Computed values

MgSc3Ni2 in P4/mmm, (110) surface, 8.9 Å film by r2SCAN+rVV10 => surface energy γ 1.4 J/m^2
Ni4AgAl5 in P4/mmm, (101) surface, 11.3 Å film by r2SCAN meta-GGA => vacuum work function 4.3 eV
Ba8La in I4/mmm, (100) surface, 12.6 Å film by r2SCAN meta-GGA => vacuum work function 2.4 eV
Ca3Mg5C16 in Fmmm by DFT (PBEsol) => harmonic average of the effective mass of holes over crystal directions 1.333 m_e
antifluorite dipotassium polonide, (111) surface, 19.1 Å film by r2SCAN meta-GGA => CBM depth below vacuum 1.5 eV
Ba5B4O10F2 in C2/c, Be atom occupying a B lattice site (site 2 of 2), 1 in 8 by r2SCAN meta-GGA => total spin magnetic moment of the cell 1 μ_B, maximum atom-resolved spin moment 0.427 μ_B
merenskyite (palladium ditelluride), Ga atom occupying a Pd lattice site, 1 in 9 by rev-vdW-DF2 => density of states N(E) averaged over approximately EF ± 0.4 eV 0.492 states/eV per atom
Fr2RbLuF6 in Fm-3m, O substituting for F, 1 in 18 by BEEF-vdW => total spin magnetic moment of the cell 1.002 μ_B, maximum atom-resolved spin moment 0.722 μ_B
YCuO3 in Pnma by r2SCAN meta-GGA => calculated maximum gap around the Fermi energy 0.465 eV, calculated energy gap between occupied and unoccupied states 0.465 eV
Ge2SbTe4 in P-1, Se atom occupying a Te lattice site (5-fold site), 1 in 20 by PET-OMat-S (machine-learned potential) => substitution energy E_sub -0.2 eV
SrCaZnP2 in Cmc21, (100) surface, 8.2 Å film by SCAN+rVV10 => IP 3.8 eV
SrPd6In6 in C2/m, neutral Pd interstitial, 26-atom cell, from the pure elements by HSE06 hybrid DFT (remark: doubtful: it includes the strain energy of another functional's geometry) => formation enthalpy 0.3 eV
ScGaAl6N8 in Pm by HSE06 hybrid DFT => calculated maximum gap around the Fermi energy 4.972 eV, calculated energy gap between occupied and unoccupied states 4.972 eV
Ba2CaS3 in Immm, (100) surface, 8.6 Å film by HSE06 hybrid DFT => IP 4.6 eV
Ti4Ir2Co in R-3m by DFT (PBEsol) (remark: without LO-TO splitting) => top zone-centre optical mode 274 cm⁻¹
PtAuCuIn in I-4m2, (100) surface, 8.0 Å film by HSE06 hybrid DFT (remark: doubtful: it includes the strain energy of another functional's geometry) => surface energy γ 1.2 J/m^2
RhSbS in P213, (001) surface, 6.0 Å film by HSE06 hybrid DFT => calculated bandgap energy 0.9 eV
SrPtAlGaSi in C2 by r2SCAN meta-GGA => cell volume per atom 20 Å³ per atom
SrCaMgPAs in Cmc21, neutral Sr antisite on the Ca site, 60-atom cell by DFT-LDA => calculated maximum gap around the Fermi energy 1.104 eV, calculated energy gap between occupied and unoccupied states 1.104 eV
ScTi2Ru3 in P4/mmm by r2SCAN meta-GGA => cell volume per atom 15 Å³ per atom
ScPtAgZn, (110) film, about 9 Å thick, with Cd for the outermost Ag by HSE06 hybrid DFT (remark: doubtful) => density of states N(E) averaged over approximately EF ± 0.2 eV 0.469 states/eV per atom
CdScTa in Fmm2 by DFT (PBEsol) => unit-cell parameter a 4.104 Å, b 4.111 Å, lattice parameter c 13.89 Å, volumetric mass density 9.584 g/cm^3, mean NN distance 2.905 Å, average distance from Cd to its 12 nearest neighbors 3.066 Å
Nb3Si2 in P4/mbm, (100) surface, 6.7 Å film by optB88-vdW => density of states N(E) averaged over approximately EF ± 0.2 eV 1.058 states/eV per atom
trinickel boride in Cmcm, Zn atom occupying a Ni lattice site (14-fold site), 1 in 18 by DFT-LDA (remark: doubtful: it includes the strain energy of another functional's geometry) => substitution energy E_sub 0.1 eV
CaScPt2Ga2 in P-3m1, Mg atom occupying a Sc lattice site, 1 in 6 by PET-OMat-S (machine-learned potential) => substitution energy E_sub 1.0 eV
Y7Pd2S2 in Imm2 by DFT (PBEsol) => calculated bandgap energy 0.0 eV
ordered In0.5Al0.5S in C2/m, (110) surface, 5.1 Å film by HSE06 hybrid DFT => IP 5.8 eV
Zn5SSe2Te2 in Cm by DFT (PBEsol) => calculated minimum direct band gap 0.991 eV
CoNi2AgAl4 in P4/mmm, neutral Al antisite on the Co site, 32-atom cell by HISS => density of states N(E) averaged over approximately EF ± 0.4 eV 0.194 states/eV per atom, spin polarisation of the electronic states near the Fermi level -17.95 %, total spin magnetic moment of the cell 5.252 μ_B, maximum atom-resolved spin moment 1.619 μ_B
Zn4SSeTe2 in Pmm2, neutral Se antisite on the S site, 32-atom cell, from the pure elements by MACE-MPA-0+D3(BJ) (machine-learned potential) => formation enthalpy 0.2 eV
Pb2UCoO6 in Fm-3m by DFT (PBEsol) => volumetric mass density 9.921 g/cm^3
Mn3FeCo10 in Pm by MEAM (force field) => bulk modulus B 182 GPa